First-principles data

rhombohedral perovskite lanthanum aluminium oxide was studied in HSE06@PBE, where its calculated bandgap equals 5.72 eV. Experimentally, LaAlO3 (R-3c) has a band gap of 5.6 eV (perovskite). Within optB88-vdW, Al (aluminium) [I41/amd] is found to have a calculated bandgap of 0.00 eV. When Al (phase not stated) is measured, the band gap is 0 eV (a metal, no gap).